Calculated properties

We ran MACE-MPA-0 (machine-learned potential) on Pd5NiGeSi2 (space group Amm2) (remark: without LO-TO splitting) and found that its ω_max(Γ) is 365 cm^-1.
We ran PBEsol on NbAlC (space group P4/nmm) (remark: without LO-TO splitting) and found that its ω_max(Γ) is 611 cm^-1.
We ran PBEsol on MgAs2O6 (space group P-31m) (remark: without LO-TO splitting) and found that its ω_max(Γ) is 728 cm^-1.
We ran PBEsol on Nb4AuSiC2 (space group P-6m2) (remark: without LO-TO splitting) and found that its ω_max(Γ) is 640 cm^-1.
We ran PET-MAD-S 1.6 (machine-learned potential) on Mg4YAg (space group Pmma) (remark: without LO-TO splitting) and found that its ω_max(Γ) is 296 cm^-1.
When SrPt4Ga2 (space group P4_2/mnm) is calculated with MACE-MPA-0 (machine-learned potential) (remark: without LO-TO splitting), the ω_max(Γ) is 192 cm^-1.
When Ba4PoI4 (space group C2/m) is calculated with PET-MAD-S 1.6 (machine-learned potential) (remark: without LO-TO splitting), the ω_max(Γ) is 104 cm^-1.
We ran PBEsol on Ru2IrCuAl2 (space group P4/mmm) (remark: without LO-TO splitting) and found that its ω_max(Γ) is 387 cm^-1.